clean (110) surface of NiAl, surface Al atom (bonded to 6 Ni and 2 Al, and to 2 O of the adsorbate; 0.3 Å above the adsorbate-free surface's top heavy atom) beside reacted O3 (split into 3 × O (on Al and Ni)), coverage = 1.08/nm2 / r²SCAN+rVV10 (remark: other products may be lower) / smallest bond length d(Al–Ni): 2.50 Å / d_max(Al–Ni): 2.83 Å / smallest bond length d(Al–Al): 2.86 Å / d_max(Al–Al): 2.90 Å / shortest surface–adsorbate Al–O distance: 1.77 Å / maximum Al–O bond distance to the adsorbate: 1.78 Å